Computed values

GGA-PBE predicts that Ta2W5Ru (Fmmm) (wavelength: 633, thickness: 10) has a chroma C* of 3, a solar absorptance of a flat surface of 35 %, a visible light transmittance of a film 10 nm thick of 15 %, an energy width of the hyperbolic regime of 0.00 eV, a reflectance difference between polarizations at 633 nm of 3 points and a volume-normalized absorption cross-section of a small spherical particle in water, averaged over λ = 400–700 nm of 10.5 μm² per μm³.
r²SCAN gives ZrAuAl (Pnma) a calculated energy gap of 0.0 eV.
r²SCAN predicts that Na3TbCl6 (R3) has a crystal density of 2.80 g/cm3 and a ΔE vs. competing phases of -4 meV per atom.
r²SCAN gives NaOs2P2 (I4/mmm) a formation energy of -0.4 eV per atom.
G0W0 with spin-orbit coupling gives K3SbS4 (potassium tetrathioantimonate) (I-43m) a calculated energy gap of 4.2 eV.
HSE gives LiSbS2 (Cc) a net magnetization of 0.0 μB/atom.
r²SCAN gives ZrTiNi (Imma) a formation energy of -0.3 eV per atom.
r²SCAN gives NaLiTeO4 (Pmc21) an electronic contribution to the dielectric constant of 3.10, a minimum optical phonon frequency at q = 0 of 80 1/cm, a maximum zone-center phonon frequency with LO-TO splitting of 803 1/cm, a lowest IR-active phonon frequency of 166 1/cm and a static birefringence Δn(0) of 1.33.